Computed values

formula; case; functional; remark; result
clean NiAl(110); "C atom (bonded to H and 2 C; one of 5 alike) of intact adsorbed phenol, coverage 1.08 per nm²"; r²SCAN ΔSCF on r²SCAN+rVV10 geometries; its lab check passed, but had no case like this; C 1s core-level binding energy (CLBE, Fermi-level reference, aligned to one measured peak) 284.65 eV
AlN(10-10) fully covered with Al-NH2 and N-H groups (one NH2 per top Al, one H per top N); "C atom (in C4H13N2Si; bonded to 3 H and N; one of 4 alike) of the adsorbed product of the step N-H* + SiH(NMe2)3 → N-SiH(NMe2)2* + HNMe2, coverage 1.08 per nm²"; HSE06 ΔSCF on r²SCAN+rVV10 geometries; "its lab check passed, but had no case like this; the product may have lower forms"; C 1s binding energy (referenced to the vacuum level of the adsorbate-free surface, calibrated to one measured line) 290.17 eV
amorphous HfO2 with 6.7 OH per nm²; "C atom (in a molecule with no bond to the surface; bonded to H, N and C; one of 2 alike) of intact adsorbed pyrrole, coverage 0.84 per nm²"; HSE06 ΔSCF on r²SCAN+rVV10 geometries; "its lab check passed, but had no case like this; one small patch, and a learned potential made the glass"; C 1s binding energy (referenced to the vacuum level of the adsorbate-free surface, calibrated to one measured line) 289.97 eV
hydroxylated bixbyite In2O3(111), with 3.4 bridging OH per nm²; "C atom (in C12H33HfN4; bonded to 3 H and N; C-N 1.46 Å; one of 3 alike) of reacted Hf(NEtMe)4 (turned into C12H33HfN4 (with H from the slab, on O)), coverage 0.56 per nm²"; PBEsol ΔSCF on r²SCAN+rVV10 geometries; "its lab check passed, but had no case like this; other products may be lower"; C 1s binding energy (referenced to the vacuum level of the adsorbate-free surface, calibrated to one measured line) 289.93 eV
pristine W(110); "C atom (bonded to H, 2 C and Mg; one of 2 alike) of intact adsorbed MgCp2, coverage 0.88 per nm²"; RPBE ΔSCF on r²SCAN+rVV10 geometries; "its lab check passed, but had no case like this; partly dissociated, with a bond stretched by over 18%"; C 1s core-level binding energy (CLBE, Fermi-level reference, aligned to one measured peak) 284.28 eV
clean Ge(100)-p(2×2) surface with asymmetric dimers; "C atom (bonded to H and 2 C; one of 2 alike) of intact adsorbed thiophene, coverage 0.78 per nm²"; HSE06 ΔSCF on r²SCAN+rVV10 geometries; "its lab check passed, but had no case like this; less sure, as electrons probably drifted into a level that the hole pulls down"; C 1s binding energy (referenced to the vacuum level of the adsorbate-free surface, calibrated to one measured line) 288.98 eV
H-terminated Si0.5Ge0.5(100)-(2×1) (one H per dimer atom); "C atom (in C4H9O; bonded to O and 3 C) of reacted tBuOH (split into C4H9O (on Si) and H (on Ge)), coverage 0.82 per nm²"; r²SCAN ΔSCF on r²SCAN+rVV10 geometries; "one random arrangement of the alloy; other products may be lower"; C 1s binding energy (referenced to the vacuum level of the adsorbate-free surface, calibrated to one measured line) 291.35 eV
clean GaAs(110); "C atom (in C2H6Al; bonded to 3 H and Al; C-Al 1.95 Å) of the adsorbed product of the step AlMe3 → AlMe2* + Me*, coverage 0.74 per nm²"; r²SCAN ΔSCF on r²SCAN+rVV10 geometries; "its lab check passed, but had no case like this; the product may have lower forms"; C 1s binding energy (referenced to the vacuum level of the adsorbate-free surface, calibrated to one measured line) 288.31 eV
clean wurtzite ZnO(10-10); C atom (bonded to 3 H and O) of intact adsorbed MeOH, coverage 0.75 per nm²; PBEsol ΔSCF on r²SCAN+rVV10 geometries; -; C 1s binding energy (referenced to the vacuum level of the adsorbate-free surface, calibrated to one measured line) 291.67 eV
pristine Cu(100); "C atom (in C2H5; bonded to 3 H and C) of the adsorbed product of the step ZnEt2 → ZnEt* + Et*, coverage 0.99 per nm²"; RPBE ΔSCF on r²SCAN+rVV10 geometries; "its lab check passed, but had no case like this; the product may have lower forms"; C 1s core-level binding energy (CLBE, Fermi-level reference, aligned to one measured peak) 284.27 eV
pristine Ir(111); "C atom (in C8H20N2Si; bonded to 3 H and C; one of 6 alike) of reacted SiH2(NHtBu)2 (split into C8H20N2Si (on Ir) and 2 × H (on Ir)), coverage 0.63 per nm²"; r²SCAN ΔSCF on r²SCAN+rVV10 geometries; "its lab check passed, but had no case like this; other products may be lower; the hole is probably overscreened in this small cell; a charge-transfer final state, so the main line may lie higher"; C 1s core-level binding energy (CLBE, Fermi-level reference, aligned to one measured peak) 284.69 eV
a-Si3N4 terminated by F (4.3 nm⁻²) and NH (4.3 nm⁻²); "C atom (bonded to 3 H and Al; one of 3 alike) of intact adsorbed AlMe3, coverage 0.86 per nm²"; HSE06 ΔSCF on r²SCAN+rVV10 geometries; "its lab check passed, but had no case like this; one small patch, and a learned potential made the glass; the surface is metastable, as it has a lower form"; C 1s binding energy (referenced to the vacuum level of the adsorbate-free surface, calibrated to one measured line) 287.52 eV
bare (110)-oriented surface of rutile-structured SnO2; "C atom (in C5H7O2; bonded to H and 2 C) of reacted acetylacetone (enol) (split into C5H7O2 (on Sn) and H (on O)), coverage 0.78 per nm²"; r²SCAN ΔSCF on r²SCAN+rVV10 geometries; "its lab check passed, but had no case like this; other products may be lower"; C 1s binding energy (referenced to the vacuum level of the adsorbate-free surface, calibrated to one measured line) 290.18 eV
clean hexagonal La2O3(0001); "C atom (bonded to H, N and C; one of 2 alike) of intact adsorbed pyridine, coverage 0.83 per nm²"; PBEsol ΔSCF on r²SCAN+rVV10 geometries; "its lab check passed, but had no case like this; a little less sure, as it converged slowly"; C 1s binding energy (referenced to the vacuum level of the adsorbate-free surface, calibrated to one measured line) 291.00 eV
(101) surface of α-cristobalite SiO2 with a single-silanol density of 4.9 nm⁻²; "C atom (in C2H6ClO3Si; bonded to 3 H and O) of the adsorbed product of the step O-SiMe2Cl* + O3 → O-SiMeCl(OOOMe)* (earlier: SiMe2Cl2 binds at O-H and loses Cl as HCl), coverage 0.61 per nm²"; HSE06 ΔSCF on r²SCAN+rVV10 geometries; "its lab check passed, but had no case like this; the product may have lower forms"; C 1s binding energy (referenced to the vacuum level of the adsorbate-free surface, calibrated to one measured line) 292.35 eV
bare NiSi(010), in the setting Pnma, whose b is the shortest axis; "C atom (bonded to H and 2 C, and to Si of the surface; one of 2 alike) of intact adsorbed CpH, coverage 0.89 per nm²"; PBEsol ΔSCF on r²SCAN+rVV10 geometries; "its lab check passed, but had no case like this; the thin slab distorts; the surface is metastable, as it has a lower form"; C 1s core-level binding energy (CLBE, Fermi-level reference, aligned to one measured peak) 284.12 eV
bare GaN(10-10); C atom (bonded to H and 2 C, and to N of the surface) of intact adsorbed RuCp2, coverage 1.01 per nm²; PBEsol ΔSCF on r²SCAN+rVV10 geometries; "its lab check passed, but had no case like this; partly dissociated, with a bond stretched by over 18%"; C 1s binding energy (referenced to the vacuum level of the adsorbate-free surface, calibrated to one measured line) 290.64 eV
pristine Al(111); "C atom (in C5H7CuO2; bonded to 3 H and C; one of 2 alike) of the adsorbed product of the step Cu(acac)2 → Cu(acac)* + acac*, coverage 0.91 per nm²"; RPBE ΔSCF on r²SCAN+rVV10 geometries; "its lab check passed, but had no case like this; the product may have lower forms"; C 1s core-level binding energy (CLBE, Fermi-level reference, aligned to one measured peak) 285.43 eV
bare MgO(100); "C atom (in C5HF6O2; bonded to H and 2 C) of reacted hexafluoroacetylacetone (enol) (split into C5HF6O2 (on Mg) and H (on O)), coverage 0.71 per nm²"; HSE06 ΔSCF on r²SCAN+rVV10 geometries; "its lab check passed, but had no case like this; other products may be lower; less sure, as electrons probably drifted into a level that the hole pulls down"; C 1s binding energy (referenced to the vacuum level of the adsorbate-free surface, calibrated to one measured line) 289.50 eV
bare β-Ga2O3(010); "C atom (in C6H18HfN3; bonded to 3 H and N; 2.4 Å above the adsorbate-free surface's top heavy atom) of the adsorbed product of the step Hf(NMe2)4 → Hf(NMe2)3* + NMe2*, coverage 0.73 per nm²"; HSE06 ΔSCF on r²SCAN+rVV10 geometries; "its lab check passed, but had no case like this; the surface is metastable, as it has a lower form; the product may have lower forms"; C 1s binding energy (referenced to the vacuum level of the adsorbate-free surface, calibrated to one measured line) 291.24 eV
pristine Co(0001); C atom (bonded to 3 H and C) of intact adsorbed EtI, coverage 1.19 per nm²; RPBE ΔSCF on r²SCAN+rVV10 geometries; "its lab check passed, but had no case like this; at best metastable, as a reacted form is lower; the hole is probably overscreened in this small cell"; C 1s core-level binding energy (CLBE, Fermi-level reference, aligned to one measured peak) 285.03 eV
clean silicon (111) surface with its 2×2 adatom–rest-atom reconstruction; "C atom (in CH3; bonded to 3 H, and to Si of the surface) of reacted AlMe2Cl (split into CH3AlCl (on Si) and CH3 (on Si)), coverage 0.65 per nm²"; HSE06 ΔSCF on r²SCAN+rVV10 geometries; "its lab check passed, but had no case like this; the real surface's full reconstruction is left out; other products may be lower"; C 1s binding energy (referenced to the vacuum level of the adsorbate-free surface, calibrated to one measured line) 288.94 eV
bare, unpassivated amorphous Al2O3; "C atom (in C2H5S; bonded to 3 H and C) of reacted EtSH (split into C2H5S (on Al) and H (on O)), coverage 0.90 per nm²"; PBEsol ΔSCF on r²SCAN+rVV10 geometries; "its lab check passed, but had no case like this; one small patch, and a learned potential made the glass; other products may be lower"; C 1s binding energy (referenced to the vacuum level of the adsorbate-free surface, calibrated to one measured line) 289.74 eV
clean (101) face of TiO2 in the anatase structure; "C atom (in C4F6; bonded to 2 F and 2 C; one of 2 alike) of reacted hexafluorobutadiene (rearranged), coverage 0.86 per nm²"; r²SCAN ΔSCF on r²SCAN+rVV10 geometries; "its lab check passed, but had no case like this; other products may be lower"; C 1s binding energy (referenced to the vacuum level of the adsorbate-free surface, calibrated to one measured line) 296.38 eV
bare Ru(0001); "C atom (bonded to H and 2 C, and to 3 Ru of the surface; one of 2 alike) of intact adsorbed NiCp2, coverage 0.99 per nm²"; RPBE ΔSCF on r²SCAN+rVV10 geometries; "its lab check passed, but had no case like this; partly dissociated, with a bond stretched by over 18%"; C 1s core-level binding energy (CLBE, Fermi-level reference, aligned to one measured peak) 284.64 eV
bare Pd(111); "C atom (in C2H6N; bonded to 3 H and N; one of 2 alike) of the adsorbed product of the step Ti(NMe2)4 → Ti(NMe2)3* + NMe2*, coverage 0.95 per nm²"; RPBE ΔSCF on r²SCAN+rVV10 geometries; "its lab check passed, but had no case like this; the product may have lower forms"; C 1s core-level binding energy (CLBE, Fermi-level reference, aligned to one measured peak) 284.97 eV
pristine Mo(110); "C atom (bonded to O and 2 C; one of 2 alike) of intact adsorbed Ru(acac)3, coverage 0.65 per nm²"; RPBE ΔSCF on r²SCAN+rVV10 geometries; "its lab check passed, but had no case like this; partly dissociated, with a bond stretched by over 18%; at best metastable, as a reacted form is lower; a charge-transfer final state, so the main line may lie higher"; C 1s core-level binding energy (CLBE, Fermi-level reference, aligned to one measured peak) 285.84 eV
pristine Ta(110); "C atom (in CH3; bonded to 3 H, and to 3 Ta of the surface; one of 2 alike) of the adsorbed product of the step AlMe2* → AlMe* + Me* (earlier: AlMe3 monomer dissociates at its bond to Me), coverage 0.81 per nm²"; RPBE ΔSCF on r²SCAN+rVV10 geometries; "its lab check passed, but had no case like this; the product may have lower forms"; C 1s core-level binding energy (CLBE, Fermi-level reference, aligned to one measured peak) 284.13 eV
clean Cu2O(111); "C atom (in C5H8N2; bonded to 3 H and N; one of 2 alike) of reacted 1,3-dimethylimidazol-2-ylidene (turned into C5H8N2O (with O from the slab, with no bond to the surface)), coverage 0.81 per nm²"; PBEsol ΔSCF on r²SCAN+rVV10 geometries; "its lab check passed, but had no case like this; another termination may be more stable; the surface is metastable, as it has a lower form; includes a rearrangement of the slab; other products may be lower"; C 1s binding energy (referenced to the vacuum level of the adsorbate-free surface, calibrated to one measured line) 291.65 eV
clean TiN(100); C atom (bonded to 3 H and N) of intact adsorbed MeNH2, coverage 0.86 per nm²; r²SCAN ΔSCF on r²SCAN+rVV10 geometries; its lab check passed, but had no case like this; C 1s core-level binding energy (CLBE, Fermi-level reference, aligned to one measured peak) 287.29 eV